DFT results

PBEsol predicts that HfZrCSb (space group P-3m1, No. 164) has a c<sub>33</sub> of 253.1 GPa, a c<sub>44</sub> of 115.4 GPa, a Poisson's ratio (Voigt–Reuss–Hill average) of 0.307, a v<sub>L</sub> (polycrystal) of 4.939 km s⁻¹, an aggregate shear-wave velocity V<sub>S</sub> of 2.605 km s⁻¹ and a θ<sub>D</sub>^el of 335.9 K.
r2SCAN predicts that CaFePN (space group P4/nmm, No. 129) has a c<sub>33</sub> of 294.4 GPa, a c<sub>44</sub> of 90.14 GPa, a Poisson's ratio (Voigt–Reuss–Hill average) of 0.250, a v<sub>L</sub> (polycrystal) of 7.774 km s⁻¹, an aggregate shear-wave velocity V<sub>S</sub> of 4.490 km s⁻¹ and a θ<sub>D</sub>^el of 626.1 K.
PBEsol predicts that WRh<sub>8</sub> (space group I4/mmm, No. 139) has a c<sub>33</sub> of 463.9 GPa, a c<sub>44</sub> of 214.6 GPa, a Poisson's ratio (Voigt–Reuss–Hill average) of 0.259, a v<sub>L</sub> (polycrystal) of 6.243 km s⁻¹, an aggregate shear-wave velocity V<sub>S</sub> of 3.558 km s⁻¹ and a θ<sub>D</sub>^el of 492.1 K.
PBEsol gives Zr<sub>3</sub>CoNi<sub>2</sub>Al<sub>3</sub> (space group P-62m, No. 189) a c<sub>33</sub> of 164.9 GPa, a c<sub>44</sub> of 89.66 GPa, a Poisson's ratio (Voigt–Reuss–Hill average) of 0.341, a v<sub>L</sub> (polycrystal) of 5.913 km s⁻¹, an aggregate shear-wave velocity V<sub>S</sub> of 2.905 km s⁻¹ and a θ<sub>D</sub>^el of 389.6 K.
PBEsol gives Zr<sub>2</sub>Ti<sub>4</sub>CrN<sub>7</sub> (space group I4/mmm, No. 139) (remark: not the ground state) a c<sub>33</sub> of 568.6 GPa, a c<sub>44</sub> of 130.4 GPa, a maximum spin magnetic moment on a single atom of 2.070 μ_B and a Poisson's ratio (Voigt–Reuss–Hill average) of 0.241.
PBEsol predicts that HfAuAg (space group P4/nmm, No. 129) has a c<sub>33</sub> of 195.9 GPa, a c<sub>44</sub> of 71.54 GPa, a Poisson's ratio (Voigt–Reuss–Hill average) of 0.331, a v<sub>L</sub> (polycrystal) of 3.818 km s⁻¹, an aggregate shear-wave velocity V<sub>S</sub> of 1.918 km s⁻¹ and a θ<sub>D</sub>^el of 243.5 K.
PBEsol gives PdPtSi (space group P4/nmm) a c<sub>33</sub> of 374.6 GPa, a c<sub>44</sub> of 39.65 GPa, a Poisson's ratio (Voigt–Reuss–Hill average) of 0.364, a v<sub>L</sub> (polycrystal) of 4.781 km s⁻¹, an aggregate shear-wave velocity V<sub>S</sub> of 2.209 km s⁻¹ and a θ<sub>D</sub>^el of 302.0 K.
PBEsol predicts that Ta<sub>7</sub>Mo (space group I4/mmm, No. 139) has a c<sub>33</sub> of 305.1 GPa, a c<sub>44</sub> of 62.70 GPa, a Poisson's ratio (Voigt–Reuss–Hill average) of 0.361, a v<sub>L</sub> (polycrystal) of 4.304 km s⁻¹, an aggregate shear-wave velocity V<sub>S</sub> of 2.008 km s⁻¹ and a θ<sub>D</sub>^el of 260.2 K.
PBEsol gives ScZr<sub>2</sub>Zn<sub>3</sub> (space group P4/mmm, No. 123) a c<sub>33</sub> of 123.3 GPa, a c<sub>44</sub> of 71.77 GPa, a Poisson's ratio (Voigt–Reuss–Hill average) of 0.332, a v<sub>L</sub> (polycrystal) of 4.892 km s⁻¹, an aggregate shear-wave velocity V<sub>S</sub> of 2.452 km s⁻¹ and a θ<sub>D</sub>^el of 313.3 K.
PBEsol gives Au5CuBi4 (space group I4) a c<sub>33</sub> of 135.3 GPa, a c<sub>44</sub> of 16.70 GPa, a Poisson's ratio (Voigt–Reuss–Hill average) of 0.391, a v<sub>L</sub> (polycrystal) of 2.954 km s⁻¹, an aggregate shear-wave velocity V<sub>S</sub> of 1.252 km s⁻¹ and a θ<sub>D</sub>^el of 150.4 K.
PBEsol predicts that Ti<sub>6</sub>CuGa<sub>2</sub> (space group P-62m, No. 189) has a c<sub>33</sub> of 192.1 GPa, a c<sub>44</sub> of 72.61 GPa, a Poisson's ratio (Voigt–Reuss–Hill average) of 0.292, a v<sub>L</sub> (polycrystal) of 6.169 km s⁻¹, an aggregate shear-wave velocity V<sub>S</sub> of 3.345 km s⁻¹ and a θ<sub>D</sub>^el of 443.7 K.
PBEsol gives BaGa<sub>3</sub>Al (space group I4mm, No. 107) a c<sub>33</sub> of 94.05 GPa, a c<sub>44</sub> of 46.48 GPa, a Poisson's ratio (Voigt–Reuss–Hill average) of 0.240, a v<sub>L</sub> (polycrystal) of 4.213 km s⁻¹, an aggregate shear-wave velocity V<sub>S</sub> of 2.465 km s⁻¹ and a θ<sub>D</sub>^el of 290.2 K.